Computed values

- PbSi5 (space group P21/m): PET-OMat-S (machine-learned potential) G_VRH 41.62 GPa, aggregate Young's modulus Y (VRH) 103.8 GPa, highest phonon frequency at q = 0 for the cell used in the calculation 491.0 cm-1, VRH Poisson's ratio 0.247, polycrystalline longitudinal elastic wave velocity vl 5.469 km s⁻¹, speed of sound (shear waves, polycrystal) 3.171 km s⁻¹
- Rh2Cu3Ni3 (space group Pmmn), 2 + 2 superlattice: PET-OMat-S (machine-learned potential) G_VRH 67.49 GPa, aggregate Young's modulus Y (VRH) 180.0 GPa, VRH Poisson's ratio 0.333, polycrystalline longitudinal elastic wave velocity vl 5.249 km s⁻¹, speed of sound (shear waves, polycrystal) 2.624 km s⁻¹, Debye temperature from elastic wave velocities 381.5 K
- MoCoRhGa (space group P4/mmm), 2 + 2 superlattice: PET-OMat-S (machine-learned potential) G_VRH 55.44 GPa, aggregate Young's modulus Y (VRH) 152.2 GPa, VRH Poisson's ratio 0.372, polycrystalline longitudinal elastic wave velocity vl 5.212 km s⁻¹, speed of sound (shear waves, polycrystal) 2.352 km s⁻¹, Debye temperature from elastic wave velocities 331.1 K
- NbMoAs2 (space group Imm2), 1 + 1 superlattice: PET-MAD-S 1.6 (machine-learned potential) G_VRH 95.81 GPa, aggregate Young's modulus Y (VRH) 240.0 GPa, highest phonon frequency at q = 0 for the cell used in the calculation 273.5 cm-1, VRH Poisson's ratio 0.253, polycrystalline longitudinal elastic wave velocity vl 5.893 km s⁻¹, speed of sound (shear waves, polycrystal) 3.391 km s⁻¹